PBEsol run on ordered Cd₀.₂₅Zn₀.₇₅O in P-43m finished: Hill shear modulus = 31.20 GPa, E_Hill = 86.83 GPa, elastic modulus C11 = 154.8 GPa, elastic modulus C12 = 122.9 GPa, elastic modulus C44 = 48.83 GPa
r²SCAN+D3(BJ)-ATM run on YMoO₃ in Pnma, +2.4% uniaxial strain parallel to [001] (remark: not the ground state) finished: total magnetic moment per atom = 0.60 Bohr magnetons per atom
rVV10 run on TiPtS2Se2 in P3m1, -2% uniaxial strain along [1-100] finished: mean atomic volume = 21.1 Å³ per atom
PBEsol run on GePbSi₂C₃Sn in Cm finished: density of electronic states g(E) within roughly 0.2 eV on either side of the Fermi level = 0.109 states/eV per atom
HSE06+D3(BJ) run on Lu₂IClBr₄ in P1 finished: computed smallest direct gap = 4.483 eV, Hill shear modulus = 6.95 GPa, E_Hill = 17.92 GPa, Poisson's ratio νH in the Hill approximation = 0.288
PBEsol run on Al6As5Sb in P3m1 finished: mh* (harmonic average over directions) = 0.277 m_0, Hill shear modulus = 37.03 GPa, E_Hill = 94.06 GPa, elastic modulus C11 = 124.2 GPa, elastic modulus C12 = 43.12 GPa
PBEsol run on GaAs in P6₃/mmc finished: K0 = 80 GPa; vs experiment: GaAs (cubic, F-43m): bulk modulus 75 GPa
PBEsol run on WIr₂ in Cmcm finished: ρ(300 K) = 20.6 μΩ cm
BLYP run on Zr₂Nb₂Pd in I4/mmm finished: density of electronic states g(E) within roughly 0.2 eV on either side of the Fermi level = 0.977 states/eV per atom
HISS run on Y₂AgAuTe in P-6m2 finished: lowest ω_opt(Γ) (< 0 if imaginary) = 50.61 1/cm
vdW-DF3-opt2 run on V₂CP₂ in C2/m finished: density of electronic states g(E) within roughly 0.2 eV on either side of the Fermi level = 0.410 states/eV per atom
PBEsol run on FeAl in Imma, under 4 GPa (remark: without LO-TO splitting) finished: top zone-centre optical mode = 421 1/cm
r²SCAN+rVV10 run on AlB2-type ZrB₂ finished: density of electronic states g(E) within roughly 0.4 eV on either side of the Fermi level = 0.103 states/eV per atom
PBEsol run on ordered Ba₀.₅Sr₀.₅Cl₂ in P4/mmm, superlattice with a 1 + 1 repeat finished: Hill shear modulus = 13.73 GPa, E_Hill = 36.52 GPa, Poisson's ratio νH in the Hill approximation = 0.330, polycrystalline longitudinal elastic wave velocity vl = 3.965 km s⁻¹, polycrystalline transverse sound velocity = 1.997 km s⁻¹, ΘD (elastic) = 215.8 K
SCAN run on Ti₃NbC₂N₂ in P4mm finished: density of electronic states g(E) within roughly 0.2 eV on either side of the Fermi level = 0.366 states/eV per atom
HSE06 run on NbRuSi in I4mm finished: density of electronic states g(E) within roughly 0.2 eV on either side of the Fermi level = 0.459 states/eV per atom, ⟨vF⟩ = 4.986 10⁵ m/s
r2SCAN run on BeS in P4₂/mnm, +4.5% (001) biaxial strain, out-of-plane dimension fixed finished: avg. NN distance rNN = 2.132 Å, shortest bond length from S to its first coordination sphere = 2.132 Å, longest S bond length in the first coordination shell = 2.212 Å
r2SCAN run on LiRuF₆ in P312, under biaxial strain of +1.2% in the (0001) plane finished: total magnetic moment per atom = 0.38 Bohr magnetons per atom
rVV10 run on InSbS₄ in P2/m, -1% uniaxial strain parallel to [010] (remark: without LO-TO splitting) finished: top zone-centre optical mode = 313 1/cm
HSE06 run on AgTaWMo in Pmmm finished: lowest ω_opt(Γ) (< 0 if imaginary) = 57.43 1/cm
PBEsol run on Zr₂VW in R-3m finished: polycrystalline transverse sound velocity = 2.041 km s⁻¹, ΘD (elastic) = 260.8 K
r²SCAN+rVV10 run on BaSrAuSb in F-43m finished: E_form = -1.08 eV per atom
r2SCAN run on Li₂CdF₆ in Fm-3m finished: lowest ω_opt(Γ) (< 0 if imaginary) = -223.7 1/cm
r2SCAN run on Mo₂BGe in P6₃/mmc finished: density of electronic states g(E) within roughly 0.2 eV on either side of the Fermi level = 0.415 states/eV per atom
r2SCAN run on LiTiPdAl in F-43m, on the lattice of LiZrPdAl finished: avg. NN distance rNN = 2.744 Å, avg. NN distance at the Ti site (8 neighbors) = 2.744 Å
r2SCAN run on La₆MoO₁₂ in R-3, under 2 GPa finished: static dielectric constant κ = 28.2
vdW-DF-C09 run on LiLaS₂ in R3m finished: mh* (harmonic average over directions) = 0.739 m_0
r2SCAN run on Zr₄C₅ in I4/m finished: mean atomic volume = 14.5 Å³ per atom
r2SCAN run on CuAu-ordered CuGaS₂ finished: elastic modulus C33 = 115.4 GPa, elastic modulus C44 = 54.45 GPa, Poisson's ratio νH in the Hill approximation = 0.306, polycrystalline longitudinal elastic wave velocity vl = 5.593 km s⁻¹, polycrystalline transverse sound velocity = 2.957 km s⁻¹, ΘD (elastic) = 371.7 K; vs experiment: CuGaS2 (I-42d): Debye temperature 356 K (limit T to 0 K)
r2SCAN run on In₂BiSbS₄ in P2/m finished: density = 5.642 g/cc, avg. NN distance rNN = 2.876 Å, cell parameter a = 7.049 Å, b-axis lattice constant = 4.071 Å, cell parameter along the c axis = 7.443 Å, cell angle beta (conventional cell) = 108.4 °
PBEsol run on Hf3ZrSn2C2 in P3m1 finished: ρ(300 K) = 16.9 μΩ cm
HSE06 run on Mg₂YIr₂ in I4/mmm, with the lattice vectors of Mg₂YFe₂ finished: computed band-gap energy = 0.00 eV